Calculated properties

[HSE06] In3AgSb2Se2 [P-4m2]: calculated band gap = 0.22 eV
[r²SCAN] W3V [Immm]: formation energy = -0.09 eV per atom